## thallium tin triiodide (TlSnI3) [R-3]
rVV10 results
mean atomic volume: 45.3 Å³ per atom